Calculated properties

PBEsol run on Co2 Ge1 Y1 (space group Cmcm) finished: mass per unit volume = 7.441 g/cc, mean distance to the closest neighbouring atom = 2.433 Å, lattice parameter a = 3.906 Å, b-axis length = 16.68 Å, c lattice constant = 3.829 Å, mean interatomic distance between germanium and its 5 nearest neighbouring atoms = 2.329 Å
BEEF-vdW run on 1T-vanadium ditelluride finished: ΔE_f = -0.3 eV/atom
MACE-MPA-0 (machine-learned potential) run on Mn1 Rh2 V1 (space group P4/mmm), 2/2 superlattice (remark: not the ground state) finished: average volume per atom = 14 Å³ per atom
MACE-MPA-0 (machine-learned potential) run on Ge4 Lu1 Mn2 Ru2 Sc1 (space group C222) finished: average volume per atom = 17 Å³ per atom